Calculated properties

r²SCAN run on MoTaS2Se2, nitrogen on the sulfur site (next to 2 Mo and 1 Ta) in a sheet, 1 in 12 finished: unit cell dimension a = 3.333 Å, cell length b = 5.761 Å, z_max − z_min of the atomic positions = 3.430 Å, average distance from the dopant site to its 3 nearest neighbors = 2.004 Å, relative change in area per atom = -0.843 %